Computed values

At the AM05 level, the (001) surface of rock-salt SrS (Fm-3m) (9.0 Å film) shows a CBM depth below vacuum of 1.5 eV.

At the DFT-LDA level, LiCuHPS4 (P1) (remark: doubtful: it includes the strain energy of another functional's geometry) shows a Cu2HPS4–Li2HPS4 mixing energy (P1 endmembers as reference) of 6.841 meV per atom.

According to GGA-PBEsol, the Na2PtS2(100) surface (Cmc21, orthorhombic) (3.6 Å film) has a calculated smallest direct gap of 1.260 eV.

At the GGA-PBEsol level, a neutral vacancy on the selenium sublattice in NaLaSe2 (R-3m, rhombohedral) (52-atom cell) (remark: doubtful: the moment doesn't fit the electron count, so bands are partly filled on this k-mesh) shows a net μ_spin per cell of 1.246 μB and a maximum local spin moment of 0.069 μB.

According to HSE, the Ti3Mo2Pt(110) surface (P4/mmm, tetragonal) (6.7 Å film) has a DOS within ~0.2 eV of EF of 0.797 states/eV per atom.

According to GGA-PBEsol, Ba2Cu2SO3 (Fmmm) has a bulk modulus of 88 GPa.

According to r²SCAN, neutral nitrogen at an interstitial site in K3ZrNb2O9 (P-3m1, trigonal) (30-atom cell) has a maximum host-atom displacement of 0.404 angstrom.

According to GGA-PBEsol, a neutral Pd-on-Ge antisite in Ca3PdIn3Ge2 (P31m) (27-atom cell, from the pure elements) has a defect formation energy of -0.2 eV.

At the r²SCAN level, the (001) surface of YNiGe2 (Cmcm) (8.3 Å film) shows a calculated energy band gap of 0.0 eV.

According to DFT-LDA, iridium replacing rhodium (14-fold site) in Rh3Ga4 (R-3m, rhombohedral) (1 in 12) has a DOS within ~0.4 eV of EF of 0.453 states/eV per atom.

At the rVV10 level, arsenic replacing tellurium (site 1 of 2) in Zr3SSe3Te2 (P3m1, trigonal) (1 in 8) shows a ΔE_sub of 0.9 eV.

According to GGA-PBEsol, Zn3Cd5S8 (Cm, monoclinic) has an orientationally averaged effective hole mass (harmonic average) of 0.370 m₀ and a ZnS–CdS mixing energy (P63mc endmembers as reference) of 15.20 meV per atom.

At the r²SCAN level, aluminum replacing molybdenum in Mo2Ga2C (P63/mmc, hexagonal) (1 in 16) (remark: doubtful) shows a ΔE_sub of 0.9 eV.

At the EAM (force field) level, Ta2Mo (P4/nmm, tetragonal) shows a wavenumber of the lowest-lying optical phonon at the Brillouin zone centre (negative if imaginary) of 75.12 1/cm.

According to PET-MAD-S 1.6 (machine-learned potential), a neutral P vacancy (site 2 of 3) in La6P5S (C2/m) (36-atom cell, from the pure elements) has a defect formation energy of 4.0 eV.

According to r²SCAN, silver replacing copper in Y2Rh3Cu (R-3m, rhombohedral) (1 in 4) has a lattice parameter along the a axis of 5.410 angstrom, a c of 12.41 angstrom, a mean dopant-site bond length (CN = 6) of 2.666 angstrom and a volumetric strain based on volume per atom of 1.591 %.